ordered Cs1.5K0.5HgF4 (#164) | r²SCAN | in-plane (ab) electron effective mass: 0.84 m₀ | electron effective mass along c: 0.86 m₀
Rb3PrPm2Te6 (#12) | r2SCAN+rVV10 | conduction-band effective mass along b: 0.42 m₀ | m_e* along a: 0.42 m₀ | electron effective mass perpendicular to the ab plane: 0.72 m₀
Tl5Se2Br (I4/mcm) | r2SCAN+rVV10 | in-plane (ab) electron effective mass: 0.28 m₀ | electron effective mass along c: 0.18 m₀
AgIrF7 (#62) | r²SCAN | m_e* along a: 0.57 m₀ | electron effective mass along c: 0.67 m₀ | conduction-band effective mass along b: 3.0 m₀
CuScSn2S5 (#36) | r²SCAN | m_e* along a: 0.78 m₀ | electron effective mass along c: 0.92 m₀ | conduction-band effective mass along b: 1.3 m₀
Ga2ZrBr4Cl2 (C2/m) | r2SCAN+rVV10 | conduction-band effective mass along b: 0.82 m₀ | conduction-band effective mass along the bc-plane normal: 1.6 m₀ | electron effective mass along c: 5.1 m₀
BiTi2TaO8 (C2/m) | r²SCAN | conduction-band effective mass along b: 2.2 m₀ | m_e* at 14° from a: 2.8 m₀ | electron effective mass m_e* at 14° from the (001) normal: 3.2 m₀
Cs3CdGe2Br9 (#164) | r2SCAN+rVV10 | in-plane (ab) electron effective mass: 0.25 m₀ | electron effective mass along c: 0.18 m₀
La2CuPtO6 (#11) | r²SCAN | conduction-band effective mass along b: 1.3 m₀ | m_e* along a: 1.4 m₀ | electron effective mass perpendicular to the ab plane: 15 m₀
CsAuS2 (#127) | r2SCAN+rVV10 | in-plane (ab) electron effective mass: 1.8 m₀ | electron effective mass along c: 0.29 m₀
AgPb2IBr4 (#12) | r2SCAN+rVV10 | conduction-band effective mass along b: 0.36 m₀ | m_e* at 13° from c: 0.47 m₀ | effective mass of electrons at an angle of 13° to the normal of the (100) plane: 1.8 m₀
CsFeGaF6 (C2) | r2SCAN+U | conduction-band effective mass along b: 0.54 m₀ | m_e* along a: 0.55 m₀ | electron effective mass along c: 0.63 m₀
NaMgGaF6 (#163) | r²SCAN | in-plane (ab) electron effective mass: 0.58 m₀ | electron effective mass along c: 0.65 m₀
K2Pt(NO2)4Cl2 (P21/c) | r²SCAN | m_e* at 4° from a: 1.2 m₀ | conduction-band effective mass along b: 4.1 m₀ | electron effective mass m_e* at 4° from the (001) normal: 4.5 m₀
Ba2CeNbO6 (barium cerium niobate) (#12) | r2SCAN+U | conduction-band effective mass along b: 0.59 m₀ | m_e* at 4° from c: 0.65 m₀ | effective mass of electrons at an angle of 4° to the normal of the (100) plane: 5.9 m₀
MnInBr3 (#62) | r2SCAN+U+rVV10 | conduction-band effective mass along b: 0.30 m₀ | m_e* along a: 0.49 m₀ | electron effective mass along c: 21 m₀